Calculated properties

Crystal & Symmetry & System & Method & Remark & Result \\
\hline
Si–Si bond cleavage in SiF3-Si(GeH3)3 (SiGe cluster model) by H2O in aqueous solution & - & 3 additional explicit water molecules, pure water, associative mechanism & ωB97M-V/SMD//B3LYP-D4 & this method missed its lab check; the change with temperature is unreliable & Gibbs free energy barrier at 80 °C (largest rise from the reactants or any preceding minimum) 88.0 kJ/mol; log10(k_Eyring/s⁻¹) per bond at 80 °C in pure water -0.2; Gibbs free energy barrier at 160 °C (largest rise from the reactants or any preceding minimum) 102.7 kJ/mol; log10(k_Eyring/s⁻¹) per bond at 160 °C in pure water 0.6 \\
α-cristobalite SiO2(101) with 4.9 single silanols per nm² & - & C atom (in C8H17FeN2; bonded to 3 H and C; C-C 1.53 Å; one of 4 alike) of the adsorbed product of the step O-H* + Fe(iPr-amd)2 → O-Fe(iPr-amd)* + HiPr-amd (iPr-amd = N,N'-diisopropylacetamidinato), coverage 0.61 per nm² & r2SCAN ΔSCF on r2SCAN+rVV10 geometries & not checked against measurements; the product may have lower forms; less sure, as electrons probably drifted into a level that the hole pulls down & XPS chemical shift of C 1s vs. C bonded to 4 H in CH4(g) -0.90 eV; C 1s final-state shift (screening part only) vs. C bonded to 4 H in CH4(g) -1.50 eV \\
GaP & - & N_{P}–Si_{Ga} complex, lowest formation energy configuration for each q & DFT-HSE06 & the pair may not be bound; a charge isn't stable at this strain; not checked against measurements & (+1/0) charge transition level above the VBM at +1% strain under uniaxial stress along [110], most favorable defect orientation 1.714 eV \\
otherwise adsorbate-free GaAs(110) surface & - & reaction CH3* → CH2* + H* (decomposition of an adsorbed fragment; the group's H moves to a surface Ga atom that is two bonds from its site, and its C atom bonds to a surface As atom that is bonded to its site) at two bonded surface atoms (Ga-CH3 and As-H), cell cross-section 1.35 nm² parallel to the surface & r2SCAN+rVV10 & this method missed its lab check on barriers & E_a 3.23 eV; activation energy for the back reaction 1.96 eV \\
zero-bias junction of w-Zn0.67Mg0.33O(0001) with Hf-terminated HfN(111) on both sides & - & 8 cation planes thick, ordered alloy with zigzag chains of the rarer cation, rock-salt HfN strained to fit the film, single domain, at the interface that the polarization points toward & r2SCAN+rVV10 & not checked against measurements; an interface reacted & d(outermost film cations–first electrode plane) 3.14 Å; buckling Δz of the first electrode plane 0.01 Å; Bader charge summed over the near half of the electrode, per interface area 12.13 e/nm²; average Bader charge per O atom in the film's outermost O layer -1.42 e; height of the film's outermost O atom relative to its last cation plane 2.05 Å \\
hydroxylated α-Al2O3(0001) surface with 15.3 bridging OH groups per nm² & - & Ir atom (in C10H14IrO4; bonded to 3 O, and to 3 O of the surface) of the adsorbed product of the step O-H* + Ir(acac)3 → O-Ir(acac)2* + Hacac, adsorbed at an areal density of 0.73/nm² & PBEsol ΔSCF on r2SCAN+rVV10 geometries & not checked against measurements; the product may have lower forms; less sure for a transition metal in a compound & core-level Ir 4f7/2 binding-energy shift (relative to Ir bonded to 6 O in gaseous Ir(acac)3) -1.19 eV \\
amorphous In-Ga oxide (In:Ga = 2:1) & - & In atom (bonded to 4 O; to 5 O without the defect; 2.41 Å from the defect) at interstitial H (charge +1; as a hydroxyl; nearest metals In at 2.4 Å, In at 2.4 Å, In at 3.0 Å, Ga at 3.1 Å and Ga at 3.1 Å) & DFT-r2SCAN & such values missed their lab check, which had only other elements; a learned potential made the glass; the sign means little, as η is near 1 & nuclear quadrupole interaction constant C_Q(¹¹⁵In) 295 MHz; asymmetry parameter of the nuclear quadrupole interaction 0.99 \\
MgO & - & B_{Mg}–F_{O} complex, Cs-symmetric defect, net charge 0 & RPBE at r2SCAN's lattice & - & average distance between the defect B atom and 2 neighboring O atoms 1.479 Å; defect bond length d_F-Mg (shortest) 1.862 Å \\
Nb at the (11-21)[1-100] symmetric tilt grain boundary of hcp Ru & - & area per solute atom of 0.84 nm² & DFT-r2SCAN & this method missed its lab check & lowest segregation energy, referenced to a substitutional site in bulk Ru (negative values favour segregation) -0.36 eV \\
monolayer of MoS2, then modified (S replaced by Cl: 2.9 per nm²) & - & recoil ejection of Mo from the surface, kick along the outward normal to the Mo atom, which has 4 Mo-S and 2 Mo-Cl bonds to the surface and lies 1.90 Å below the highest atom, 1.40 nm² cell at 0 K, one trajectory after a recoil of 12.14 eV, the departing fragment being the kicked atoms with any ligands that hung on them, less any that have broken away & r2SCAN molecular dynamics & - & out-of-plane kinetic energy of the departing fragment at 140.9 fs 1.57 eV; out-of-plane kinetic energy of the departing fragment at 174.57 fs 1.08 eV; out-of-plane kinetic energy of the departing fragment at 211.35 fs 0.41 eV; out-of-plane kinetic energy of the departing fragment at 307.38 fs 0.47 eV; out-of-plane kinetic energy of the departing fragment at 369.62 fs 0.67 eV; out-of-plane kinetic energy of the departing fragment at 407.02 fs 1.52 eV \\
hydroxylated m-HfO2(-111) (2.3 terminal OH and 2.3 μ-OH per nm²) & - & band of the bend of OH bonded to two Hf (the highest in wavenumber of 4 such; one mode per cell) at the reacting site before the step O-H* + O-MoO2Cl* → (O)2MoO2* + HCl (earlier: MoO2Cl2 binds at O-H and loses Cl as HCl), cell covering 1.3 square nanometres & rev-vdW-DF2 & not checked against measurements; other bonds also changed, which the equation doesn't show & absolute IR intensity A per cell (E-field perpendicular to the surface) 0.2 km/mol \\
the gas-phase protolysis Mo(NH2)Cl4 + NH3 → Mo(NH2)2Cl3 + HCl & - & - & r2SCAN-D4//ωB97X-D3(BJ) & the same calculation in ωB97M-V missed its lab check on activation energies; the saddle lies below the separated products & Δ‡H at 298 K (doublet PES, referenced to separated reactants) 21.3 kJ/mol \\
non-defective O atom near the interface of amorphous Al2O3 on ZnO(11-20) & - & 5.3 Å into the amorphous Al2O3 from interface 2, total charge +1, reaction: among the atoms of O-H, a step that breaks O-Al, Al-O, Al-O, Al-O and O-H and forms O-H, Al-O, Al-O, Al-O, Al-O and Al-O & DFT-HSE06 & one path at one site in one model; a more direct path may be much lower; HSE06 and r2SCAN have different tops; not checked against measurements & activation barrier in the forward direction 1.35 eV; barrier height for the reverse reaction 0.12 eV \\
aqueous cleavage of the Ge-Si bond of GeH2-Si on an edge of a ten-atom cage cut from silicon and capped with H, as on a (100) face, with Si elsewhere (a cluster model of SiGe) by OH⁻ & - & 3 additional explicit water molecules, 1 M etchant, direct pathway without adduct formation & r2SCAN-D4/SMD//B3LYP-D4 & this method missed its lab check; ωB97M-V's barriers for Ge and SiGe are far above those from measured etch rates & Gibbs free energy barrier at 25 °C (largest rise from the reactants or any preceding minimum) 103.2 kJ/mol; log10(k_Eyring/s⁻¹) per bond at 25 °C with 1 mol/L etchant -5.3 \\
gaseous HONO & - & name: nitrous acid & binary-encounter-Bethe (BEB) theory on G0W0 levels//ωB97X-D3(BJ) & not checked against measurements & k_iz (Maxwellian, T_e = 2 eV) 3.7e-17 m³/s; k_iz (Maxwellian, T_e = 3 eV) 4.1e-16 m³/s; k_iz (Maxwellian, T_e = 5 eV) 3.6e-15 m³/s; k_iz (Maxwellian, T_e = 10 eV) 2.4e-14 m³/s \\
Al3Sc & Pm-3m, no. 221 & L12 phase, under P = −2 GPa, tensile loading along [100], remaining stress components relaxed, stress and strain referred to the hydrostatic state & DFT-r2SCAN & past the first instability in r2SCAN & strain perpendicular to both the pulling direction and [010] at 12.5% axial extension -1.6 %; strain perpendicular to both the pulling direction and [010] at 15% axial extension -1.9 %; strain perpendicular to both the pulling direction and [010] at 17.5% axial extension -2.2 %; strain perpendicular to both the pulling direction and [010] at 20% axial extension -2.4 %; strain perpendicular to both the pulling direction and [010] at 22.5% axial extension -2.5 %; strain perpendicular to both the pulling direction and [010] at 25% axial extension -2.7 % \\
ZnTe & - & V_{Zn} defect, net spin moment: 0 μB for charge 0, 1 μB for charge -1 & DD-r2SCAN & the spin is unsure; one vibration describes it poorly; such values missed their lab check & 1D effective phonon energy ħΩ, charge 0, 0/-1 CCD 15 meV; dimensionless Huang–Rhys coupling constant S for the defect relaxing in charge state -1 from its charge 0 geometry 96; 1D effective phonon energy ħΩ, charge -1, 0/-1 CCD 16 meV; photoluminescence linewidth at 0 K for recombination of a conduction-band electron with the defect in charge state 0 0.24 eV \\
a 4-atom Pd cluster on bare cubic TaN(100), distorted & - & lowest form found, unreacted with the surface & r2SCAN+rVV10 & this method missed its lab check; the slab's magnetism may be an artefact; this method wrongly makes the bulk metal magnetic; a soft, vacancy-free slab, unlike the real crystal & E_f/atom, referenced to the bulk metal 0.61 eV \\
La2Hf2O7 glass & - & reaction Hf-O + HF → Hf-F + H-O of one molecule with one Hf-O bond, at one 2.03 Å bond chosen for a low-energy saddle point, where the Hf under attack has 6 O neighbours and the leaving O has 1 Hf and 3 La, its other bonds lying at 87°, 95° and 96° to this one & PBE0-D3(BJ) on r2SCAN+rVV10 geometries & a learned potential made the glass; the molecule falls apart with no barrier; the attacked bond doesn't fully break & computed HOMO–LUMO gap of the product cell at Γ 6.10 eV \\
the reaction RhCl(CO)2* → RhCl(CO)* + CO* on Al/Rh-terminated RhAl(110) precovered with 11.9 H per nm² & - & 1.01 nm² cell & rev-vdW-DF2 & this method missed its lab check on clean surfaces' barriers; the saddle has no imaginary mode on a rigid slab & reaction barrier measured from the adsorbed reactant 0.95 eV; TS energy vs. gas-phase reactant -2.06 eV; E_TS(covered) − E_TS(clean), both relative to the gas phase 1.09 eV \\
SiC & F-43m, no. 216 & under [210] uniaxial tensile stress & DFT-r2SCAN & - & ΔV/V_0 at 1% tensile strain 0.6 %; ΔV/V_0 at 2.5% tensile strain 1.6 %; ΔV/V_0 at 5% tensile strain 3.2 %; ΔV/V_0 at 7.5% tensile strain 4.9 %; ΔV/V_0 at 10% tensile strain 6.6 %; ΔV/V_0 at 12.5% tensile strain 8.3 % \\
HfO2 on Al2O3 (both amorphous) & - & O atom (bonded to 4 Hf at 2.11 to 2.53 Å; 4.5 Å from the defect's centre; 3.4 Å into the amorphous HfO2 from the other interface) at an O vacancy (charge +2; 4.1 Å into the amorphous HfO2 from the interface) in a stack & HSE06 ΔSCF & atoms' shifts narrowly missed their lab check; one small model of the interface & defect-induced shift in the O 1s binding energy of the same atom 0.35 eV \\
reaction of Ta(CH3)3Cl2 with HI to form Ta(CH3)3ClI and HCl in the gas phase & - & - & transition-state theory with Eckart tunneling on PBE0-D3(BJ)//ωB97X-D3(BJ) & the same calculation in ωB97M-V missed its lab check on rates & log₁₀ of the second-order rate constant (cm³ molecule⁻¹ s⁻¹) in the infinite-pressure limit at 100 °C -21.4; log₁₀ of the second-order rate constant (cm³ molecule⁻¹ s⁻¹) in the infinite-pressure limit at 200 °C -19.7; log₁₀ of the second-order rate constant (cm³ molecule⁻¹ s⁻¹) in the infinite-pressure limit at 300 °C -18.5; log₁₀ of the second-order rate constant (cm³ molecule⁻¹ s⁻¹) in the infinite-pressure limit at 400 °C -17.7 \\
Al7BN8 & Cm & Ag on Al's site, an ordered alloy, on the 4b site with 4 N neighbours at a mean 1.90 Å & DFT-r2SCAN & this charge state isn't settled & Bader charge of the Ag atom in charge state +1 0.70 e; Bader charge of the Ag atom in charge state 0 0.63 e \\